Computed values

When an In atom (bonded to 6 O; 2.72 Å from the defect) at interstitial H (charge +1; as a hydroxyl; nearest metals In at 2.7 Å, In at 2.7 Å, Ga at 2.9 Å, In at 3.6 Å and Ga at 4.0 Å) in low-density a-InGaZnO4 model with ρ = 5.53 g·cm⁻³ is calculated with HSE06 on r2SCAN geometries (remark: such values missed their lab check, which had only other elements; a learned potential made the glass), the ¹¹⁵In quadrupolar coupling constant C_Q is 229 MHz.